C54H58Sn2 (space group #2) by MGGAC (remark: doubtful) -> electron effective mass m* 1.27 m0
RbSrSb (space group P63/mmc) by PBEsol -> electron effective mass m* 0.36 m0
Na2InBiBr6 (space group #146) by PBEsol (remark: doubtful) -> electron effective mass m* 0.79 m0
Ca6SbP5 (space group #157) by r2SCAN -> electron effective mass m* 0.30 m0
orthorhombic SrZrO3 (space group #62), biaxially strained by +2% in the (100) plane by r2SCAN -> electron effective mass m* 0.66 m0
GeBiTe3 (space group #148) by v2-sregTM -> electron effective mass m* 0.11 m0
Na2CuCl3 (space group #139) by PBEsol -> electron effective mass m* 0.36 m0
FrCsAu6Se4 (space group #12), biaxially strained by +2.4% in the (010) plane by r2SCAN (remark: doubtful: it relaxed to a cell whose proportions differ from the given one's by over 8%) -> electron effective mass m* 0.36 m0